Calculated properties

GeO$_2$, (001) slab, about 9 Å thick, with S for the outermost O; GGA-PBE; calculated smallest direct gap: 1.510 eV
Sn4SeS3 in Pm, sheet, 2 layers; rev-vdW-DF2; average electron effective mass: 0.18 m_0
rhombohedral ordered ScGa$_{0.5}$Al$_{0.5}$O$_3$ in No. 146, neutral aluminum vacancy (VAl), 40-atom cell; r²SCAN; mean outward displacement of first-shell atoms from the defect site: 0.249 Å; largest host-atom relaxation distance: 0.349 Å
monoclinic HfO$_2$, neutral hafnium vacancy (VHf), 24-atom cell, O-rich; RPBE (remark: doubtful: it includes the strain energy of another functional's geometry); defect formation enthalpy ΔH$_f$: 5.56 eV
orthorhombic Ga$_2$AlAsSb$_2$ in No. 44, (100) facet, 6.4 Å film; GGA-PBE; VBM depth below vacuum: 4.70 eV
monoclinic ordered CdS$_{0.25}$Se$_{0.5}$Te$_{0.25}$ in No. 6, phosphorus atom occupying a tellurium lattice site (PTe), 1 in 4; GGA-PBEsol; lattice constant a: 7.060 Å; b lattice parameter: 4.215 Å; cell parameter along the c axis: 7.522 Å; average nearest-neighbor distance at the 4-coordinate dopant site: 2.493 Å; volume change per atom: -2.174 %
orthorhombic ordered Hf$_{0.5}$Ti$_{0.5}$GeSi in No. 22; rev-vdW-DF2; DOS within ~0.4 eV of E$_F$: 0.363 states/eV per atom
Co2C in Pnnm, (001) surface, 4.2 Å film; LDA; WF: 5.45 eV
orthorhombic Fe$_2$PtNi in No. 47, (110) facet, 8.6 Å film; GGA-PBE; WF: 4.95 eV
rhombohedral TiTe$_2$ in No. 160, two-dimensional structure, 4 layers; rev-vdW-DF2; average distance from each atom to its closest neighbor: 2.789 Å; z$_{max}$ − z$_{min}$ of the atomic positions: 23.68 Å; average interlayer distance d: 6.712 Å
orthorhombic SnSO$_4$ in No. 62; rev-vdW-DF2; enthalpy of formation: -1.53 eV atom⁻¹; vs experimental value: formation enthalpy -887 kJ/mol (298.15 K)
orthorhombic IrPtGe$_2$ in No. 31; r²SCAN; average volume per atom: 15.9 Å^3/atom
tetragonal FeSbO$_4$ in No. 109, (110) facet, 4.7 Å film; GGA-PBE; DOS within ~0.2 eV of E$_F$: 0.213 states/eV per atom; spin polarisation in the vicinity of the Fermi level: 1.32 %; highest spin moment of any atom: 3.859 μB
trigonal ordered Mg$_{0.25}$Zn$_{0.75}$S$_{0.5}$Se$_{0.5}$ in No. 156, (11$\bar{2}$0) facet, 4.0 Å film; GGA-PBE; surface energy: 0.26 J/m2
AlN, neutral nitrogen vacancy (VN), 36-atom cell, Al-rich; LDA; defect formation enthalpy ΔH$_f$: 3.16 eV
monoclinic ordered Hg$_{0.75}$Zn$_{0.25}$S$_{0.5}$Te$_{0.5}$ in No. 8; Stillinger-Weber (force field); Debye temperature derived from elastic moduli: 180.6 K